Calculated properties

SnTe (P213), (100) surface by r2SCAN+rVV10 -> E<sub>surf</sub> 0.36 J/m^2
tetragonal Al<sub>2</sub>SrSi<sub>4</sub>S<sub>12</sub> (P4/mcc, tetragonal) by r2SCAN+rVV10 -> net spin moment 0.00 μB per atom